Computed values

[PBE] Bi2ScAlO6 (space group P4/mmm): crystal density = 7.941 g/cc, ⟨d_NN⟩ = 2.082 Å, unit-cell edge length a = 3.968 Å, c-axis length = 7.783 Å, average distance from the Sc site to its 6 nearest neighbors = 2.015 Å
[PBEsol] HfZr2Ti2N5 (space group Immm), +1% (001) biaxial strain: average DOS within approximately ±0.2 eV of the Fermi level = 0.389 states/eV per atom, total energy per atom referenced to zero strain = 3.687 meV/atom, half-trace of the in-plane stress tensor (compression negative) = 5.319 GPa
[PBE] Ta2N (space group I41/amd): average DOS within approximately ±0.2 eV of the Fermi level = 0.387 states/eV per atom
[GFN1-xTB (tight binding)] platinum(IV) sulfide (space group P-3m1): wavenumber of the lowest-lying optical phonon at the Brillouin zone centre (negative if imaginary) = -232.5 cm-1